{"compound": "LaHfAu2Ga2 (11-20)", "space_group": "P-6m2, no. 187", "system": "6.7 Å thick layer", "method": "r2SCAN+SOC", "workfunction [eV]": 4.0}
{"compound": "Y10Sn3As3", "space_group": "P-62m, no. 189", "method": "HISS", "DOS within ~0.4 eV of E_F [states/eV per atom]": 0.513}
{"compound": "W2Ru3Co3", "space_group": "P-6m2, no. 187", "system": "vanadium atom occupying a W lattice site (site 2 of 2), substituted fraction x = 1/6", "method": "r2SCAN meta-GGA", "lattice constant a [Å]": 5.301, "unit-cell parameter c [Å]": 4.172, "mean distance between the dopant and its 12 nearest neighbours [Å]": 2.622, "relative change in volume per atom [%]": -0.786}
{"compound": "FrAgS", "space_group": "Cmcm, no. 63", "system": "V_Fr^0 defect, 24-atom supercell, referenced to the pure elements", "method": "GGA-PBEsol", "energy of formation [eV]": 2.8}
{"compound": "MgCd2Hg4Te7", "space_group": "P1, no. 1", "system": "In_Cd defect (site 2 of 2), substituted fraction x = 1/4", "method": "PBEsol+D3(BJ)", "calculated E_LUMO − E_HOMO [eV]": 0.000}
{"compound": "Sr2AlO4", "space_group": "I4/mmm", "system": "(001) surface, 18.7 Å film", "method": "HSE06 hybrid DFT", "remark": "doubtful: it includes the strain energy of another functional's geometry", "surface energy γ [J/m2]": 0.6}
{"compound": "In2PSb", "space_group": "P3m1, no. 156", "system": "Si_P defect, substituted fraction x = 1/9", "method": "GGA-PBEsol", "substitutional energy [eV]": 0.8}
{"compound": "Ba2SnTe3", "space_group": "P-3m1", "system": "(11-20) surface, 7.1 Å film", "method": "DFT-LDA", "remark": "doubtful: it includes the strain energy of another functional's geometry", "surface energy γ [J/m2]": 0.7}
{"compound": "ilmenite-type sodium manganese trichloride", "system": "Cl_i^0 defect, periodic cell with 30 atoms", "method": "GGA-PBEsol", "net spin magnetic moment per cell [μB]": 29, "maximum local spin moment [μB]": 4.432}
{"compound": "RuRh5Pd2", "space_group": "I4/mmm, no. 139", "system": "V_Pd^0 defect, periodic cell with 32 atoms", "method": "DFT-LDA", "DOS within ~0.4 eV of E_F [states/eV per atom]": 1.337}
{"compound": "Ta2Al (1 0 1)", "space_group": "I4/mcm, no. 140", "system": "17.8 Å thick layer", "method": "GGA-PBEsol", "workfunction [eV]": 4.2}
{"compound": "Hf2CrB6", "space_group": "P-31m, no. 162", "system": "Ta_Hf defect, substituted fraction x = 1/6", "method": "GGA-PBEsol", "DOS within ~0.4 eV of E_F [states/eV per atom]": 0.272, "near-E_F spin polarization [%]": 24.13, "net spin magnetic moment per cell [μB]": 5.792, "maximum local spin moment [μB]": 1.825}
{"compound": "PdAuIn2 (10-10)", "space_group": "P-3m1, no. 164", "system": "3.6 Å thick layer", "method": "BLYP", "remark": "doubtful: it includes the strain energy of another functional's geometry", "surface energy γ [J/m2]": 0.6}
{"compound": "SrPd2Zn", "space_group": "C2/m", "system": "neutral Zn interstitial, 36-atom cell", "method": "GGA-PBEsol", "DOS within ~0.4 eV of E_F [states/eV per atom]": 0.339}
{"compound": "strontium hafnate (SrHfO3)", "space_group": "R-3c, no. 167", "measured": "SrHfO3 (cubic perovskite, Pm-3m): band gap = 6.1 eV", "method": "HSE06 hybrid DFT", "calculated largest gap near E_F [eV]": 5.759, "calculated E_LUMO − E_HOMO [eV]": 5.759}
{"compound": "Ni2GeSi (0 0 1)", "space_group": "P2_1/m, no. 11", "system": "5.7 Å thick layer", "method": "DFT-LDA", "remark": "doubtful: it includes the strain energy of another functional's geometry", "surface energy γ [J/m2]": 1.7}